Computed values

Pca2_1 Hf<sub>0.5</sub>Zr<sub>0.5</sub>O<sub>2</sub> (001) slab in vacuum (6 cation layers), polar axis c, Hf and Zr in alternate planes, 1×2 cell, with 2 × (OH⁻ added on the positive face and H⁺ added on the negative face), doped with 2 Lu for Hf and 1 O vacancy per 53 Å² cell, dopants in the outermost cation layer at the polarization's negative face | r2SCAN+rVV10 (remark: not checked against measurements) | mean effective coordination number of Lu: 5.3 | mean bond length of Lu: 2.167 Å | mean Bader charge of Lu: 2.11 e | shortest distance from Lu to Lu: 3.40 Å | shortest distance from Lu to O vacancy: 2.18 Å | mean change in the bond vectors far from the dopants: 0.01 Å